Computed values

crystal	space group	system	method	remark	result
monoclinic gallia	-	Li_Ga-Ti_Ga pair, charge +1, spin 1, on the Ga site with 4 O at a mean 1.84 Å and the Ga site with 6 O at a mean 2.00 Å, about C1 symmetry, nucleus: Ga with 4 O at 1.82 to 1.89 Å, 1.89 Å from the atom with the most spin	PBEsol on HSE06 geometries	the isotropic part lacks core polarization	A_iso(⁶⁹Ga) -35.7 MHz; anisotropic part (A∥ − a_iso)/2 of the ⁶⁹Ga hyperfine interaction 0.71 MHz
La-doped monoclinic Hf0.5Zr0.5O2 (P21/c) with La on 12.5% of cation sites and charge-compensating vacancies on 3.12% of O sites	-	Hf14Zr14La4O62 SQS supercell, one configuration, matched to the polar phase's (001) plane at 0% biaxial strain, own lowest-energy orientation	r2SCAN+rVV10	not checked against measurements	energy referenced to the polar Pca21 film 7.2 meV per formula unit
the reaction TiCp2* + H* → Ti(Cp)* + CpH* on Si/Ti-terminated C54-TiSi2(131) (axes a < b < c)	-	-	rev-vdW-DF2	this method missed its lab check; an adsorbate's ring lies on the surface, and has nearly left its metal; only an estimate, as no saddle converged	activation energy relative to the separately adsorbed reactants 2.00 eV
hexagonal cadmium(II) sulfide	-	point defect Er_Cd	hybrid DFT (HSE06)	-	nearest-neighbor Er-S distance (charge state +1) 2.59 Å; off-center distance of the Er dopant, charge state +1 0.06 Å
HI* → H* + I* on CH2CHCH2-precovered Ir(111) (2.9 CH2CHCH2/nm²)	-	1.03 nm² surface supercell	RPBE//rev-vdW-DF2	any barrier to entering the layer is left out; no saddle, as the path falls straight to the products	highest energy on the proposed pathway, relative to the vapour-phase reactant 0.27 eV
hydroxylated m-HfO2(-111) with terminal and bridging OH coverages of 2.3 and 2.3 nm⁻²	-	intact adsorbed InCl3, coverage = 0.76/nm2	r2SCAN on r2SCAN+rVV10 geometries	-	adsorbate-induced vacuum level shift relative to the adsorbate-free surface 0.80 eV
Ru(EtCp)(dmpd) adsorbed on Ru(10-15) precovered with 5.9 NH per nm²	-	1.69 nm² cell, dmpd: 2,4-dimethylpentadienyl	rev-vdW-DF2	the layer rearranges into a higher form than its reference, and a lower one may exist; the search may have missed a lower arrangement of the layer	Bader charge on the adsorbate (net) -0.41 e; adsorption-induced work function shift Δφ -0.34 eV; wavenumber of the stiffest harmonic adsorbate mode 3127 cm^-1
Ga dangling bond back-bonded to three As atoms near the Al2O3/In0.5Ga0.5As(110) interface	-	1.2 Å into the In0.5Ga0.5As from interface 1, the upper (110) face of In0.5Ga0.5As against Al2O3, total charge -1, reaction: Ga-H + H in a bond of the channel → bare Ga + H2	r2SCAN + harmonic transition-state theory	one path at one site in one model; the bonds that change differ from those named; only H's modes are counted; no tunnelling; not checked against measurements	H/D KIE for the forward step at 125 °C 2.1; H/D KIE for the forward step at 400 °C 1.7; ratio of reverse rate constants for H and D, kr(H)/kr(D), at 125 °C 4.2; ratio of reverse rate constants for H and D, kr(H)/kr(D), at 400 °C 2.7
wurtzite aluminium nitride	P6_3mc	Sc_Al-H_i pair, charge +1, atom: Sc with 4 N at 2.03 to 2.13 Å, part of the defect	DFT (r2SCAN)	-	net Bader charge on Sc in the ground state 1.87 e
WCl6 + H2O2 → W(OOH)Cl5 + HCl protolysis transition state in the gas phase	-	singlet-state reaction	ωB97X-V	-	absolute value of the imaginary frequency 690 cm^-1; Hirshfeld fragment charge (first reactant) -0.01 e
low-cristobalite SiO2(101) (single-silanol coverage: 4.9 nm⁻²)	-	gain peak (mostly the O-H stretch of hydrogen-bonded OH bonded to Hf and Si) in the infrared difference spectrum (after less before, reacting groups only, field normal to the surface, 20 cm-1 line width) of the step O-HfI3* + H2O → O-HfI2(OH)* + HI (earlier: HfI4 binds at O-H and loses I as HI), 1.6 nm² supercell	r2SCAN+rVV10	such values missed their lab check in r2SCAN+rVV10; the product may have lower forms	harmonic frequency 3520 cm^-1
gaseous ScCp2H	-	name: bis(cyclopentadienyl)hydridoscandium	ωB97M-V//ωB97X-D3(BJ)	-	H 1s AO contribution to the ionized MO (vertical ionization) 55 %; Sc 3d AO contribution to the ionized MO (vertical ionization) 24 %; C 2p AO contribution to the ionized MO (vertical ionization) 9 %; Sc 4s AO contribution to the ionized MO (vertical ionization) 8 %; fraction of the vertically ionized orbital outside the occupied free-atom shells 4 %; RMS radius of the vertically ionized orbital 1.6 Å
reconstructed amorphous Si3N4 with NH2 and NH, plus 3.4 HCl per nm²	-	recoil ejection of NH3 from the surface, 1.16 nm² cell, 0 K, initial velocity along the outward normal given to the whole NH3 unit, which is anchored by 1 N-Si bond and whose N sits 2.00 Å below the top atom	HSE06 on r2SCAN geometries	not checked against measurements; a learned potential made the glass	frozen-fragment dissociation energy for loss of neutral NH3 3.59 eV
product complex of the gas-phase abstraction Ir(Me-amd)(CO)2 + O → Ir(CH3NC(CH2)NCH3)(CO)2 + OH	-	triplet; Me-amd: N,N'-dimethylacetamidinate	r2SCAN-D4//ωB97X-D3(BJ)	not checked against measurements	298 K enthalpy referenced to the isolated reactants -181.6 kJ/mol
amorphous oxide of Ga and Zn in the atomic ratio 1:5	-	O atom (bonded to 2 Ga and 2 Zn; 3.27 Å from the defect) at an O vacancy holding one H (charge -1; as H on metal; the missing O was bonded to 1 Ga and 2 Zn; nearest metals Ga at 1.5 Å, Zn at 1.5 Å, Zn at 1.9 Å, Zn at 3.1 Å and Zn at 3.2 Å)	DFT (r2SCAN)	such values missed their lab check; a learned potential made the glass; it may ionize in a larger cell; metals trap two of the electrons, and in HSE06 such forms are almost never as stable as charge +1; the sign means little, as η is near 1	C_Q(¹⁷O) 1.37 MHz; η (EFG) 0.92
NH2 adsorbate on a clean TiO2(001) substrate (anatase phase)	-	intact molecule, surface coverage 0.78 nm^-2	r2SCAN+rVV10	the real surface's reconstruction is left out; the surface is metastable, as it has a lower form; a bond of the surface opens	Bader charge on the adsorbate (net, positive for electron loss) -0.03 e; vacuum-level change caused by the adsorbate -0.03 eV; modulus of the adsorbate's Hirshfeld-projected spin magnetic moment 0.70 μ_B